First-principles data

crystal, space group, system, functional, ε_inf specified in the AMSET settings
KAg3Sn4Si6As12, R3m, "temperature: 300, bands: hse06, carriers: holes, doping: 19", perturbation theory (r2SCAN), 14.2
Ag2ZnSiTe4, I-4, "temperature: 300, bands: hse06, carriers: electrons, doping: 19", perturbation theory (r2SCAN), 9.2
alpha-germanium telluride, R3m, "temperature: 600, bands: hse06, carriers: electrons, doping: 19", perturbation theory (r2SCAN), 36.9
Mg2HgZnSb4, Pc, "temperature: 600, bands: hse06, carriers: electrons, doping: 19", perturbation theory (r2SCAN), 18.5